Simulation summary

With r2SCAN, we obtain for the (11-20) surface of Pb2TeS (space group R-3m) (4.4 Å film) an avg. NN distance rNN of 2.795 Å, a z_max − z_min of the slab's atomic positions of 2.225 Å and a smallest interatomic separation of 2.711 Å.
Calculations on the (010) facet of TiNbSi4 (space group Amm2) (thickness t = 7.0 Å) with PBEsol yield an avg. NN distance rNN of 2.465 Å, a z_max − z_min of the slab's atomic positions of 5.738 Å and a smallest interatomic separation of 2.368 Å.
With PBEsol, we obtain for the (001) facet of CuAl4 (space group Immm) (thickness t = 21.1 Å) an avg. NN distance rNN of 2.698 Å, a z_max − z_min of the slab's atomic positions of 19.26 Å and a smallest interatomic separation of 2.651 Å.
Calculations on a sheet of GaS (space group P63mc) (2 layers) with PBE+D3(BJ) yield an avg. NN distance rNN of 2.356 Å, a geometric thickness (center to center of the outermost atoms) of 12.38 Å and a mean interlayer distance of 7.710 Å.
Calculations on the (11-20) facet of Si2CGe (space group R3m) (thickness t = 5.1 Å) with PBEsol yield an avg. NN distance rNN of 1.998 Å, a z_max − z_min of the slab's atomic positions of 4.704 Å and a smallest interatomic separation of 1.806 Å.
Calculations on the (11-20) surface of TaNbN2 (space group P-6m2) (4.5 Å film) with PBE yield an avg. NN distance rNN of 2.034 Å, a z_max − z_min of the slab's atomic positions of 2.943 Å and a smallest interatomic separation of 1.993 Å.
With PBE, we obtain for the (001) facet of MgF2 (magnesium difluoride) (space group Pa-3) (thickness t = 7.5 Å) an avg. NN distance rNN of 1.961 Å, a z_max − z_min of the slab's atomic positions of 6.520 Å and a smallest interatomic separation of 1.904 Å.
With LDA, we obtain for the (11-20) facet of NaNbSeS (space group P-6m2) (thickness t = 6.8 Å) an avg. NN distance rNN of 2.508 Å, a z_max − z_min of the slab's atomic positions of 5.523 Å and a smallest interatomic separation of 2.345 Å.
With PBEsol, we obtain for the (100) facet of Si3CGe2 (space group I-4m2) (thickness t = 5.4 Å) an avg. NN distance rNN of 2.162 Å, a z_max − z_min of the slab's atomic positions of 4.700 Å and a smallest interatomic separation of 1.871 Å.
Calculations on the (100) facet of Ag2In5 (space group C2/m) (thickness t = 5.0 Å) with PBEsol yield an avg. NN distance rNN of 2.985 Å, a z_max − z_min of the slab's atomic positions of 4.037 Å and a smallest interatomic separation of 2.908 Å.
Calculations on the (110) surface of Ti2Ag (space group I4/mmm) (16.1 Å film) with LDA yield an avg. NN distance rNN of 2.742 Å, a z_max − z_min of the slab's atomic positions of 13.95 Å and a smallest interatomic separation of 2.673 Å.
With PBEsol, we obtain for the (110) surface of TiRuO4 (space group I41md) (4.6 Å film) an avg. NN distance rNN of 1.819 Å, a z_max − z_min of the slab's atomic positions of 4.314 Å and a smallest interatomic separation of 1.798 Å.
With PBE, we obtain for the (001) facet of AuGa (space group Pnma) (thickness t = 9.7 Å) an avg. NN distance rNN of 2.657 Å, a z_max − z_min of the slab's atomic positions of 8.620 Å and a smallest interatomic separation of 2.622 Å.
Calculations on the (001) facet of Ba2HfO4 (space group I4/mmm) (thickness t = 13.6 Å) with PBE yield an avg. NN distance rNN of 2.280 Å, a z_max − z_min of the slab's atomic positions of 10.93 Å and a smallest interatomic separation of 2.064 Å.
Calculations on the (010) surface of TaNbAsP (space group Imm2) (8.5 Å film) with r2SCAN yield an avg. NN distance rNN of 2.520 Å, a z_max − z_min of the slab's atomic positions of 6.984 Å and a smallest interatomic separation of 2.463 Å.
With PBE+D3(BJ), we obtain for a sheet of W3S5Te (space group Cm) (2 layers) an avg. NN distance rNN of 2.439 Å, a geometric thickness (center to center of the outermost atoms) of 9.969 Å and a mean interlayer distance of 6.392 Å.